r2SCAN meta-GGA run on NaPtO6I (P312) finished: heat of formation = -0.78 eV per atom
DFT-LDA run on AuBiO2 (P2_1/m, #11) finished: heat of formation = -0.95 eV per atom
r2SCAN meta-GGA run on CdZn4Se5 (R3m, #160) finished: heat of formation = -0.81 eV per atom
GGA-PBEsol run on GaAlO3 (Cm) (remark: doubtful: it relaxed to a cell whose proportions differ from the given one's by over 8%) finished: heat of formation = -2.44 eV per atom
DFT-LDA run on YBO2S (Cmc2_1, #36) (remark: doubtful: it includes the strain energy of another functional's geometry) finished: heat of formation = -2.77 eV per atom
MACE-MPA-0 (machine-learned potential) run on CsLiMgO2 (C2/m, #12) finished: heat of formation = -2.00 eV per atom
optPBE-vdW run on W4S6TeSe (Cm, #8) finished: heat of formation = -0.76 eV per atom
MACE-MPA-0 (machine-learned potential) run on Mg5TeSe4 (Immm) finished: heat of formation = -1.14 eV per atom
RPA@r2SCAN run on Hf2N2Se (P-3m1, #164) finished: heat of formation = -1.76 eV per atom
PET-OMAD-S (machine-learned potential) run on Ta3Nb3CN2 (P3m1, #156) finished: heat of formation = -0.85 eV per atom
GGA-PBEsol run on Ca3PCl3 (Cmmm, #65) finished: heat of formation = -2.08 eV per atom
DFT-LDA run on La3YLu2Se3S3 (Cm, #8) (remark: doubtful: it includes the strain energy of another functional's geometry) finished: heat of formation = -2.07 eV per atom
PET-OMAD-S (machine-learned potential) run on Cd4Mg2STe5 (P3m1, #156) finished: heat of formation = -0.58 eV per atom
GGA-PBEsol run on As2Se5 (Fdd2, #43) finished: heat of formation = 0.02 eV per atom
HSE06+D3(BJ) run on Sc2SSeTe (P2_1/m, #11) (remark: doubtful: it includes the strain energy of another functional's geometry) finished: heat of formation = -1.83 eV per atom
LAK run on Na3VO4 (P-43m, #215) finished: heat of formation = -2.39 eV per atom [expt.: Na3VO4 (phase not stated): formation enthalpy = -420 kcal/mol, or -2.28 eV/atom (298 K)]
r2SCAN+SOC run on ZrTa2NbSi2 (Cm, #8) finished: heat of formation = -0.65 eV per atom
WC run on Pb2Si5C (Cmm2, #35) (remark: doubtful: it includes the strain energy of another functional's geometry) finished: heat of formation = 0.52 eV per atom
r2SCAN meta-GGA run on Zr4N3 (R-3m) finished: heat of formation = -1.71 eV per atom
r2SCAN meta-GGA run on Rb2AcYS4 (P2/m, #10) finished: heat of formation = -2.17 eV per atom
PET-MAD-S 1.6 (machine-learned potential) run on CsLiAgCl2I (P2_1, #4) finished: heat of formation = -1.53 eV per atom
GGA-PBEsol run on IrSbS (Pca21) finished: heat of formation = -0.54 eV per atom
HSE06 hybrid DFT run on NaBaAgGeSe4 (I-4) finished: heat of formation = -1.05 eV per atom
r2SCAN meta-GGA run on Zr2Cu3In2 (R-3m, #166) finished: heat of formation = -0.11 eV per atom